1. ScCuOS (R-3m), (11-20) facet, d_slab = 9.0 Å: HSE06 E_vac − E_CBM 3.41 eV
2. ordered GaTe0.5Se0.25S0.25, neutral Ga vacancy (site 5 of 8) in a sheet, simulation box of 32 atoms: r2SCAN (remark: doubtful) E_vac − E_CBM 5.40 eV